- Pd2PtTeS5 in Cm: HSE06+D3(BJ) mean density of states in a window of roughly ±0.4 eV centred on E_F 0.139 states/eV per atom, Pt3TeS5–Pd3TeS5 mixing energy (Cm endmembers as reference) -17.88 meV/atom